Computed values

Q: What does transition-state theory on rev-vdW-DF2//r2SCAN+rVV10 give for the reaction Mg-O-H* + AlMe3 → Mg-O-AlMe2* + CH4 (next cycle's ligand exchange; following O-H* + MgCp2 → O-Mg(C5H5)* + CpH and then O-Mg(C5H5)* + H2O → O-Mg(OH)* + CpH; the grafted Mg is bonded to two O and one OH of the surface) on α-cristobalite SiO₂(101) surface with 4.9 single silanol groups/nm² (simulation box cross-sectional area: 1.63 nm2) (remark: r2SCAN+rVV10 missed its lab check on barriers; the reference surface relaxed to a lower form; the starting fragment isn't quite the equation's; the surface rearranged as it relaxed)?
A: The log10 of the number of barrier crossings per second per free site from the gas at 1 Torr and 300 °C is 3.7 and the log10 of the number of barrier crossings per second per free site from the gas at 1 Torr and 400 °C is 3.4.

Task: estimate the transition-state theory on HSE06-D3(BJ)//r2SCAN+rVV10 with a ωB97M-V cluster correction result for the reaction GeH3CH3(g) → GeH2CH3* + H* (dissociative adsorption) at the two atoms of one dimer (bare Ge and bare Ge) on otherwise H-covered Ge(001)-2×1 (2.56 nm² cell) (remark: r2SCAN+rVV10 missed its lab check on barriers).
Answer: log10 of the number of barrier crossings per second per free site from the gas at 1 Torr, 300 °C -0.5, log10 of the number of barrier crossings per second per free site from the gas at 1 Torr, 400 °C -0.1, log10 of the number of barrier crossings per second per free site from the gas at 1 Torr, 500 °C 0.2, log10 k_ads→TS (k in s⁻¹) at 300 °C 5.5, log10 k_ads→TS (k in s⁻¹) at 400 °C 6.5 and log10 k_ads→TS (k in s⁻¹) at 500 °C 7.2